CaBi₂Se₄ (Cmcm) by r2SCAN+rVV10 shifted to the HSE06 gap => calculated absorption onset energy minus bandgap 0.24 eV, direct absorption onset at α = 10 μm⁻¹ 2.08 eV, absorption coefficient at 589 nm from direct transitions 12 per μm, ideal solar cell efficiency for a 0.5 μm thick absorber with direct absorption only 26.6 %
Ba₈Fe₈O₂₁ (P1) by r2SCAN+U shifted to the HSE06 gap => calculated absorption onset energy minus bandgap 0.21 eV, direct absorption onset at α = 10 μm⁻¹ 2.10 eV, absorption coefficient at 589 nm from direct transitions 10 per μm, ideal solar cell efficiency for a 0.5 μm thick absorber with direct absorption only 25.2 %
CaCdAsH (R3̄m) by r2SCAN shifted to the HSE06 gap => calculated absorption onset energy minus bandgap 0.28 eV, direct absorption onset at α = 10 μm⁻¹ 2.74 eV, absorption coefficient at 589 nm from direct transitions 7.2 per μm, ideal solar cell efficiency for a 0.5 μm thick absorber with direct absorption only 20.0 %
UAmO4 (R-3m) by r2SCAN+U shifted to the HSE06 gap => calculated absorption onset energy minus bandgap 0.66 eV, direct absorption onset at α = 10 μm⁻¹ 2.74 eV, absorption coefficient at 589 nm from direct transitions 0.00 per μm, ideal solar cell efficiency for a 0.5 μm thick absorber with direct absorption only 7.8 %
Sr2YGaTe5 (Cmc21) by r2SCAN+rVV10 shifted to the HSE06 gap => calculated absorption onset energy minus bandgap 0.09 eV, direct absorption onset at α = 10 μm⁻¹ 2.72 eV, absorption coefficient at 589 nm from direct transitions 4.3 per μm, ideal solar cell efficiency for a 0.5 μm thick absorber with direct absorption only 29.2 %
Ra₂PoF₂ (I4/mmm) by r2SCAN shifted to the HSE06 gap + spin-orbit coupling => calculated absorption onset energy minus bandgap 0.14 eV, direct absorption onset at α = 10 μm⁻¹ 3.03 eV, absorption coefficient at 589 nm from direct transitions 1.3 per μm, ideal solar cell efficiency for a 0.5 μm thick absorber with direct absorption only 20.4 %
LiAc₄AgO₈ (Cmmm) by r2SCAN shifted to the HSE06 gap => calculated absorption onset energy minus bandgap 0.41 eV, direct absorption onset at α = 10 μm⁻¹ 3.42 eV, absorption coefficient at 589 nm from direct transitions 0.22 per μm, ideal solar cell efficiency for a 0.5 μm thick absorber with direct absorption only 14.2 %
TlLaBr (P3̄m1) by r2SCAN+rVV10 shifted to the HSE06 gap => calculated absorption onset energy minus bandgap 0.78 eV, direct absorption onset at α = 10 μm⁻¹ 1.64 eV, absorption coefficient at 589 nm from direct transitions 56 per μm, ideal solar cell efficiency for a 0.5 μm thick absorber with direct absorption only 9.6 %
CsRb₅ZnFeO₅ (Cm) by r2SCAN+U shifted to the HSE06 gap => calculated absorption onset energy minus bandgap 0.21 eV, direct absorption onset at α = 10 μm⁻¹ 3.75 eV, absorption coefficient at 589 nm from direct transitions 0.00 per μm, ideal solar cell efficiency for a 0.5 μm thick absorber with direct absorption only 9.0 %
CsPrSiTe4 (P21/m) by r2SCAN+rVV10 shifted to the HSE06 gap (remark: 4f levels left out) => calculated absorption onset energy minus bandgap 0.59 eV, direct absorption onset at α = 10 μm⁻¹ 2.66 eV, absorption coefficient at 589 nm from direct transitions 0.70 per μm, ideal solar cell efficiency for a 0.5 μm thick absorber with direct absorption only 15.3 %
UGeSe4 (P2/m) by r2SCAN+rVV10 shifted to the HSE06 gap => calculated absorption onset energy minus bandgap 0.16 eV, direct absorption onset at α = 10 μm⁻¹ 1.40 eV, absorption coefficient at 589 nm from direct transitions 36 per μm, ideal solar cell efficiency for a 0.5 μm thick absorber with direct absorption only 24.2 %
TlScI4 (C2/m) by r2SCAN+rVV10 shifted to the HSE06 gap => calculated absorption onset energy minus bandgap 0.56 eV, direct absorption onset at α = 10 μm⁻¹ 3.06 eV, absorption coefficient at 589 nm from direct transitions 0.041 per μm, ideal solar cell efficiency for a 0.5 μm thick absorber with direct absorption only 10.3 %